* CaBiO2I (I4mm), (100) surface, 8.0 Å film: HISS+SOC electron affinity 3.17 eV
* MgSiPAs(010) surface (Cc), 4.1 Å thick: LDA electron affinity 4.44 eV
* Cs2CuAuI6(100) surface (I4/mmm), 16.1 Å thick: r2SCAN+D4 electron affinity 4.89 eV
* MgCN2 (R-3m), (10-10) surface, 4.7 Å film: GGA-PBEsol electron affinity 3.68 eV
* Hf2Sn2PtSe10 (Cm), isolated sheet, 2 layers thick: r²SCAN electron affinity 4.91 eV
* MgZn2S3(100) surface (I-4m2), 5.8 Å thick: HSE06@PBE electron affinity 3.15 eV
* Hf4ZrSe8Te2, neutral Zr-on-Hf antisite (site 2 of 4) in a sheet, 30-atom cell: MS1 (remark: doubtful: the cell may not be fully relaxed) electron affinity 4.94 eV
* dipotassium ditelluride(11-20) surface (P6_3/mmc), 8.3 Å thick: HSE06 electron affinity 2.75 eV
* cesium tetrafluoroantimonate(III) (C2), (100) face, 15.1 Å thick: GGA-PBEsol electron affinity 2.40 eV
* Cu2GeS3 (Imm2), (100) surface, 9.4 Å film: r2SCAN+SOC electron affinity 4.89 eV
* CsVMo2O8(10-10) surface (P-3m1), 14.7 Å thick: HSE06 electron affinity 3.56 eV
* indium sulfide, As replacing S (site 3 of 3) in a sheet, substitution level 1/12: HSE06 (remark: doubtful) electron affinity 5.06 eV
* Cu2HfSe2Te(110) surface (C2/m), 3.8 Å thick: GGA-PBEsol electron affinity 4.51 eV
* Ag2SnTiS4 (Pmn21), (110) surface, 10.5 Å film: r2SCAN+D3(BJ) electron affinity 4.12 eV
* TaSe2H (R3m), sheet, 1 layer: LDA electron affinity 3.85 eV
* ScSe2, (001) slab, ca. 10 Å thick, outermost selenium exchanged for tellurium: r²SCAN electron affinity 3.84 eV
* ordered Hg0.5Zn0.5O(11-20) surface (R-3m), 8.0 Å thick: LDA electron affinity 4.85 eV
* HCdOF(100) surface (Pmn2_1), 12.1 Å thick: HSE06 electron affinity 3.53 eV
* CsAlSe2(110) surface (Ama2), 13.8 Å thick: r²SCAN electron affinity 2.31 eV
* ordered Mg0.4Cd0.6S0.6Se0.4(100) surface (Imm2), 6.2 Å thick: AM05 electron affinity 3.58 eV
* ordered Mg0.5Hg0.5O(001) surface (C2/c), 8.0 Å thick: r²SCAN electron affinity 3.30 eV
* BaMoF6(11-20) surface (R-3m), 3.7 Å thick: PBEsol+SOC electron affinity 4.64 eV
* BaAgBiSe3(010) surface (P2_1/m), 6.4 Å thick: SCAN+rVV10 electron affinity 3.58 eV
* InBiSe2(11-20) surface (R3m), 4.2 Å thick: optB86b-vdW electron affinity 3.36 eV
* CaHgSn (P63mc), (11-20) surface, 9.6 Å film: MS-B86bl electron affinity 3.34 eV
* Zn3SSeTe(100) surface (Imm2), 8.1 Å thick: HSE06@PBE electron affinity 3.43 eV
* LaSeO3F (P21/m), (010) surface, 3.7 Å film: r²SCAN electron affinity 2.16 eV
* HfTiSnS6 (R3), sheet, 2 layers: HSE06+D3(BJ) (remark: doubtful: the cells may differ in a second way, such as a distortion that only some of them made, so their differences needn't come from the stated change) electron affinity 5.82 eV
* zinc metasilicate(010) surface (Pnc2), 14.4 Å thick: r²SCAN electron affinity 3.52 eV
* ordered Cd0.8Zn0.2S0.8Se0.2(11-20) surface (R3m), 4.1 Å thick: LDA electron affinity 4.00 eV
* MgSnZn2O4 (Cm), (010) surface, 8.4 Å film: GGA-PBEsol electron affinity 3.06 eV
* CaLaAgTe3(110) surface (P2_1/m), 7.7 Å thick: HLE16 electron affinity 5.20 eV